r²SCAN run on (100)-oriented Cr3CAs surface (#63), terminated by Cr3CAs over Cr3CAs finished: outer atoms move out from slab middle (Cr) = -0.14 Å, outer atoms move out from slab middle (C) = -0.19 Å, outer atoms move out from slab middle (As) = 0.18 Å
r2SCAN+rVV10 run on (10-11)-oriented BaPb2(CO3)2F2 surface (#166), terminated by Pb over O (out of 3 O), F, C, 2 O (out of 3 O) and Ba finished: outer atoms move out from slab middle (Pb) = -0.27 Å
r²SCAN run on (110)-oriented NaCl-type dysprosium phosphide surface, terminated by DyP over DyP finished: outer atoms move out from slab middle (Dy) = -0.19 Å, outer atoms move out from slab middle (P) = 0.03 Å
r2SCAN+rVV10 run on C4H14CdCl4N2 (P21/c), (010) surface, ending in Cl over H finished: outer atoms move out from slab middle (Cl) = -0.25 Å